DFT (PBEsol) run on Co (space group P6_3/mmc, hexagonal), close-packed steps, alternately of type A and type B, between (0001) terraces, unreconstructed monolayer-high steps modeled by a (0 1 -1 10) vicinal slab with 10.6 Å terraces, mean value for the two steps that alternate, site-averaged over Co having 7 neighbors within a radius of 2.92 Å finished: outward relaxation perpendicular to the vicinal surface relative to the bulk-terminated position = -0.11 Å, mean bond strain with respect to the bulk crystal = -1.9 %, occupied d-band center relative to the Fermi level = -1.99 eV, atomic magnetic moment = 1.80 μ_B